When SiSn (space group Pm) is calculated with PBE, the average volume per atom is 27.8 Å3/atom.
We ran PBE on the (11$\bar{2}$0) surface plane of Zn$_4$MgS$_4$Se (space group No. 160) (3.9 Å thick layer) and found that its CBM depth below vacuum is 3.27 eV.
We ran WC on a thin film exposing the (111) face of nickel disilicide (NiSi$_2$) (thickness: approx. 12 Å) and found that its density of electronic states g(E) within roughly 0.2 eV on either side of the Fermi level is 0.302 states/eV per atom.
We ran MACE-MPA-0 (machine-learned potential) on ordered Cd$_{0.8}$Zn$_{0.2}$Te (space group No. 44) and found that its lowest zone-center optical phonon frequency (negative if imaginary) is 28.80 cm-1.